{"formula": "Na2Ag2ThTe4", "sg": "C2/m, No. 12", "xc": "r2SCAN+rVV10", "mean Bader basin volume (Na) [Å³]": 10.8, "mean Bader basin volume (Ag) [Å³]": 21.9, "mean Bader basin volume (Th) [Å³]": 23.3, "mean Bader basin volume (Te) [Å³]": 43.9}